[r2SCAN+D3(BJ)] HgHCl (P1): average electron effective mass = 0.64 mₑ